Calculated properties

| crystal | case | method | remark | result |
|---|---|---|---|---|
| am-InGaZnO4 | O atom (bonded to 2 In, 1 Ga and 1 Zn; 3.15 Å from the defect) at an O vacancy (charge +2; the missing O was bonded to 1 In and 2 Ga; nearest metals Ga at 1.9 Å, Ga at 2.2 Å, In at 2.3 Å, Zn at 2.8 Å and Zn at 2.9 Å) | HSE06 on r2SCAN geometries | such values missed their lab check; a learned potential made the glass | electric quadrupole coupling constant C_Q of the O-17 nucleus -1.27 MHz |
| amorphous In-Ga-Zn-O (In:Ga:Zn = 1:2:1) | O atom (bonded to 2 In and 2 Ga; 2.74 Å from the defect) at an O vacancy holding two H (charge 0; as two H on metals; the missing O was bonded to 3 In; nearest metals In at 2.1 Å, In at 2.1 Å, In at 2.1 Å, Ga at 3.2 Å and Zn at 3.7 Å) | HSE06 on r2SCAN geometries | such values missed their lab check; a learned potential made the glass | electric quadrupole coupling constant C_Q of the O-17 nucleus -2.37 MHz |
| amorphous In-Ga-Zn-O (In:Ga:Zn = 2:1:1) | O atom (bonded to 3 In at 2.03 to 2.12 Å), pristine, quenched model 6 | HSE06 on r2SCAN geometries | such values missed their lab check; a learned potential made the glass | electric quadrupole coupling constant C_Q of the O-17 nucleus 4.45 MHz |
| amorphous In-Ga-Zn oxide (In:Ga:Zn = 10:1:1) | O atom (bonded to 3 In and 1 Zn; 3.81 Å from the defect) at interstitial H (charge -1; as a hydroxyl; nearest metals In at 2.4 Å, In at 2.5 Å, In at 2.6 Å, In at 2.9 Å and In at 3.1 Å) | LAK on r2SCAN geometries | such values missed their lab check; a learned potential made the glass; it may ionize in a larger cell; metals trap two of the electrons, and in HSE06 such forms are almost never as stable as charge +1 | electric quadrupole coupling constant C_Q of the O-17 nucleus 1.27 MHz |
| amorphous In-Ga-Zn oxide (In:Ga:Zn = 3:1:2) | O atom (bonded to 2 In and 1 Zn; 3.13 Å from the defect) at an O vacancy (charge 0; the missing O was bonded to 2 In, 1 Ga and 1 Zn; nearest metals Ga at 1.5 Å, In at 1.9 Å, Zn at 2.0 Å, In at 2.6 Å and Ga at 3.0 Å) | r2SCAN meta-GGA | such values missed their lab check; a learned potential made the glass | electric quadrupole coupling constant C_Q of the O-17 nucleus 3.97 MHz; asymmetry parameter η of the electric field gradient tensor 0.45 |
| amorphous In-Ga-Zn oxide (In:Ga:Zn = 1:1:4) | O atom (bonded to 2 Ga and 1 Zn; 3.04 Å from the defect) at an O vacancy holding one H (charge -1; as H on metal; the missing O was bonded to 1 Ga and 2 Zn; nearest metals Zn at 1.6 Å, Zn at 1.7 Å, Zn at 2.1 Å, Zn at 2.2 Å and Zn at 3.3 Å) | r2SCAN meta-GGA | such values missed their lab check; a learned potential made the glass; it may ionize in a larger cell; metals trap two of the electrons, and in HSE06 such forms are almost never as stable as charge +1; includes a lasting rearrangement of the glass | electric quadrupole coupling constant C_Q of the O-17 nucleus 4.55 MHz; asymmetry parameter η of the electric field gradient tensor 0.44 |
| amorphous In-Ga-Zn-O (In:Ga:Zn = 3:2:1) | O atom (bonded to 1 In and 2 Ga; 2.68 Å from the defect) at an O vacancy (charge 0; the missing O was bonded to 3 In and 1 Ga; nearest metals In at 1.4 Å, Ga at 2.1 Å, In at 2.3 Å, In at 2.6 Å and Zn at 3.3 Å) | LAK on r2SCAN geometries | such values missed their lab check; a learned potential made the glass; it may ionize in a larger cell; the sign means little, as η is near 1 | electric quadrupole coupling constant C_Q of the O-17 nucleus -4.89 MHz |
| amorphous indium-zinc oxide (1:2 In:Zn) | O atom (bonded to 4 Zn at 1.95 to 2.11 Å), pristine, quenched model 1 | HSE06 on r2SCAN geometries | such values missed their lab check; a learned potential made the glass | electric quadrupole coupling constant C_Q of the O-17 nucleus 3.25 MHz |